DFT results

Sc2Hf2O5Se2 (I4/mmm) by GGA-PBEsol -> elastic constant C13 102.0 GPa, elastic constant C33 228.4 GPa, elastic constant C44 32.54 GPa, Poisson's ratio (Hill average) 0.332, longitudinal speed of sound in a polycrystal 5.559 km/s, transverse speed of sound in a polycrystal 2.791 km/s